{"compound": "amorphous indium gallium zinc oxide with an atomic ratio of In:Ga:Zn = 4:2:3", "system": "O atom (of a hydroxyl; neighbours Zn at 2.02 Å (which has 5 O), Zn at 2.03 Å (4 O), In at 2.45 Å (6 O); H at 0.973 Å; 0.97 Å from the defect) at interstitial H (charge +1; as a hydroxyl; nearest metals Zn at 2.4 Å, In at 2.5 Å, Zn at 2.5 Å, In at 2.6 Å and In at 2.6 Å), 1 eV broadening, energy scale calibrated to ZnO's measured peak", "method": "r2SCAN with half a core hole", "remark": "not checked against measurements; a learned potential made the glass", "X-ray absorption cross-section σ at O K-edge peak 1 of 2 [Mb]": 0.87, "O K-edge XAS intensity at the top of peak 2 of 2 (as a cross section) [Mb]": 1.58}
{"compound": "amorphous InGaZnO4 generated with a cooling rate of 3 K/ps", "system": "O atom (neighbours Ga at 1.83 Å (which has 4 O), Ga at 1.93 Å (5 O), Zn at 2.04 Å (4 O)), defect-free, quenched sample 4, 1 eV broadening, energy scale calibrated to ZnO's measured peak", "method": "r2SCAN with half a core hole", "remark": "not checked against measurements; a learned potential made the glass", "X-ray absorption cross-section σ at O K-edge peak 1 of 4 [Mb]": 1.02, "O K-edge XAS intensity at the top of peak 2 of 4 (as a cross section) [Mb]": 0.94, "O K-edge XAS peak height (absolute cross section, 3rd of 4 peaks) [Mb]": 1.04, "maximum cross-section of the 4th of 4 peaks in the O K-edge absorption spectrum [Mb]": 0.43}
{"compound": "amorphous indium gallium zinc oxide with an atomic ratio of In:Ga:Zn = 2:1:1", "system": "O atom (neighbours Ga at 1.80 Å (which has 4 O), Ga at 1.81 Å (4 O), In at 2.60 Å (6 O)), defect-free, quenched sample 2, 1 eV broadening, energy scale calibrated to ZnO's measured peak", "method": "LAK with a full core hole on r2SCAN geometries", "remark": "not checked against measurements; a learned potential made the glass", "X-ray absorption cross-section σ at O K-edge peak 1 of 3 [Mb]": 0.97, "O K-edge XAS intensity at the top of peak 2 of 3 (as a cross section) [Mb]": 0.65, "O K-edge XAS peak height (absolute cross section, 3rd of 3 peaks) [Mb]": 0.50}
{"compound": "amorphous In-Zn oxide (In:Zn = 1:1)", "system": "O atom (neighbours Zn at 1.96 Å (which has 5 O), Zn at 1.97 Å (4 O), Zn at 2.04 Å (4 O), In at 2.17 Å (6 O)), defect-free, quenched sample 2, 1 eV broadening, energy scale calibrated to ZnO's measured peak", "method": "LAK with a full core hole on r2SCAN geometries", "remark": "not checked against measurements; a learned potential made the glass", "X-ray absorption cross-section σ at O K-edge peak 1 of 3 [Mb]": 1.23, "O K-edge XAS intensity at the top of peak 2 of 3 (as a cross section) [Mb]": 0.78, "O K-edge XAS peak height (absolute cross section, 3rd of 3 peaks) [Mb]": 0.42}
{"compound": "In2O3 in the amorphous phase", "system": "O atom (neighbours In at 2.13 Å (which has 6 O), In at 2.15 Å (5 O), In at 2.18 Å (6 O), In at 2.43 Å (5 O); 3.04 Å from the defect) at an O vacancy (charge +2; the missing O was bonded to 3 In; nearest metals In at 2.1 Å, In at 2.5 Å, In at 3.3 Å, In at 3.4 Å and In at 3.5 Å), 1 eV broadening, energy scale calibrated to ZnO's measured peak", "method": "r2SCAN with a full core hole", "remark": "not checked against measurements; a learned potential made the glass; includes a lasting rearrangement of the glass", "X-ray absorption cross-section σ at O K-edge peak 1 of 3 [Mb]": 0.97, "O K-edge XAS intensity at the top of peak 2 of 3 (as a cross section) [Mb]": 0.88, "O K-edge XAS peak height (absolute cross section, 3rd of 3 peaks) [Mb]": 0.35}
{"compound": "amorphous indium gallium zinc oxide with an atomic ratio of In:Ga:Zn = 1:1:2", "system": "O atom (neighbours Ga at 1.80 Å (which has 4 O), Ga at 2.06 Å (6 O), In at 2.11 Å (5 O); 3.51 Å from the defect) at an O vacancy (charge 0; the missing O was bonded to 1 In, 1 Ga and 2 Zn; nearest metals Zn at 1.6 Å, Zn at 1.7 Å, In at 2.1 Å, Ga at 2.9 Å and Ga at 3.7 Å), 1 eV broadening, energy scale calibrated to ZnO's measured peak", "method": "LAK with a full core hole on r2SCAN geometries", "remark": "not checked against measurements; a learned potential made the glass; includes a lasting rearrangement of the glass", "X-ray absorption cross-section σ at O K-edge peak 1 of 4 [Mb]": 0.77, "O K-edge XAS intensity at the top of peak 2 of 4 (as a cross section) [Mb]": 1.01, "O K-edge XAS peak height (absolute cross section, 3rd of 4 peaks) [Mb]": 0.62, "maximum cross-section of the 4th of 4 peaks in the O K-edge absorption spectrum [Mb]": 0.50}
{"compound": "amorphous In-Ga-Zn oxide (In:Ga:Zn = 2:2:1)", "system": "O atom (neighbours Ga at 1.82 Å (which has 4 O), Zn at 2.04 Å (5 O), In at 2.20 Å (6 O)), defect-free, quenched sample 1, 1 eV broadening, energy scale calibrated to ZnO's measured peak", "method": "r2SCAN with a full core hole", "remark": "not checked against measurements; a learned potential made the glass", "X-ray absorption cross-section σ at O K-edge peak 1 of 2 [Mb]": 1.18, "O K-edge XAS intensity at the top of peak 2 of 2 (as a cross section) [Mb]": 0.93}
{"compound": "Ga2O3 in the amorphous phase", "system": "O atom (neighbours Ga at 1.81 Å (which has 4 O), Ga at 1.81 Å (4 O); 2.89 Å from the defect) at an O vacancy (charge 0; the missing O was bonded to 3 Ga; nearest metals Ga at 1.4 Å, Ga at 1.5 Å, Ga at 2.3 Å, Ga at 3.2 Å and Ga at 3.6 Å), 1 eV broadening, energy scale calibrated to ZnO's measured peak", "method": "LAK with a full core hole on r2SCAN geometries", "remark": "not checked against measurements; a learned potential made the glass", "X-ray absorption cross-section σ at O K-edge peak 1 of 4 [Mb]": 1.14, "O K-edge XAS intensity at the top of peak 2 of 4 (as a cross section) [Mb]": 0.97, "O K-edge XAS peak height (absolute cross section, 3rd of 4 peaks) [Mb]": 0.35, "maximum cross-section of the 4th of 4 peaks in the O K-edge absorption spectrum [Mb]": 0.44}
{"compound": "amorphous In-Ga-O with In:Ga = 1:1", "system": "O atom (of a hydroxyl; neighbours In at 2.13 Å (which has 6 O), In at 2.16 Å (5 O), Ga at 2.28 Å (6 O); H at 0.985 Å; 0.99 Å from the defect) at interstitial H (charge +1; as a hydroxyl; nearest metals In at 2.6 Å, Ga at 2.8 Å, In at 2.8 Å, Ga at 3.0 Å and Ga at 3.0 Å), 1 eV broadening, energy scale calibrated to ZnO's measured peak", "method": "r2SCAN with a full core hole", "remark": "not checked against measurements; a learned potential made the glass", "X-ray absorption cross-section σ at O K-edge peak 1 of 4 [Mb]": 0.76, "O K-edge XAS intensity at the top of peak 2 of 4 (as a cross section) [Mb]": 1.09, "O K-edge XAS peak height (absolute cross section, 3rd of 4 peaks) [Mb]": 1.20, "maximum cross-section of the 4th of 4 peaks in the O K-edge absorption spectrum [Mb]": 0.42}
{"compound": "amorphous In-Zn oxide (In:Zn = 1:3)", "system": "O atom (neighbours Zn at 1.91 Å (which has 3 O), Zn at 2.06 Å (5 O), Zn at 2.13 Å (5 O), In at 2.16 Å (5 O)), defect-free, quenched sample 4, 1 eV broadening, energy scale calibrated to ZnO's measured peak", "method": "r2SCAN with a full core hole", "remark": "not checked against measurements; a learned potential made the glass", "X-ray absorption cross-section σ at O K-edge peak 1 of 4 [Mb]": 0.96, "O K-edge XAS intensity at the top of peak 2 of 4 (as a cross section) [Mb]": 0.92, "O K-edge XAS peak height (absolute cross section, 3rd of 4 peaks) [Mb]": 0.83, "maximum cross-section of the 4th of 4 peaks in the O K-edge absorption spectrum [Mb]": 0.41}
{"compound": "amorphous indium gallium zinc oxide with an atomic ratio of In:Ga:Zn = 4:1:1", "system": "O atom (neighbours In at 2.05 Å (which has 5 O), In at 2.07 Å (5 O), In at 2.14 Å (4 O); 2.44 Å from the defect) at an O vacancy (charge 0; the missing O was bonded to 4 In; nearest metals In at 1.6 Å, In at 2.0 Å, In at 2.2 Å, In at 2.6 Å and Ga at 3.7 Å), 1 eV broadening, energy scale calibrated to ZnO's measured peak", "method": "r2SCAN with a full core hole", "remark": "not checked against measurements; a learned potential made the glass; it may ionize in a larger cell", "X-ray absorption cross-section σ at O K-edge peak 1 of 4 [Mb]": 1.07, "O K-edge XAS intensity at the top of peak 2 of 4 (as a cross section) [Mb]": 0.72, "O K-edge XAS peak height (absolute cross section, 3rd of 4 peaks) [Mb]": 0.56, "maximum cross-section of the 4th of 4 peaks in the O K-edge absorption spectrum [Mb]": 0.49}
{"compound": "amorphous In-Ga-Zn oxide (In:Ga:Zn = 3:1:2)", "system": "O atom (of a hydroxyl; neighbours Zn at 2.02 Å (which has 4 O), In at 2.13 Å (5 O), In at 2.38 Å (5 O); H at 0.970 Å; 0.97 Å from the defect) at interstitial H (charge +1; as a hydroxyl; nearest metals Zn at 2.5 Å, In at 2.5 Å, Zn at 2.7 Å, In at 2.8 Å and Ga at 3.5 Å), 1 eV broadening, energy scale calibrated to ZnO's measured peak", "method": "r2SCAN with a full core hole", "remark": "not checked against measurements; a learned potential made the glass; includes a lasting rearrangement of the glass", "X-ray absorption cross-section σ at O K-edge peak 1 of 4 [Mb]": 1.79, "O K-edge XAS intensity at the top of peak 2 of 4 (as a cross section) [Mb]": 0.59, "O K-edge XAS peak height (absolute cross section, 3rd of 4 peaks) [Mb]": 0.64, "maximum cross-section of the 4th of 4 peaks in the O K-edge absorption spectrum [Mb]": 0.46}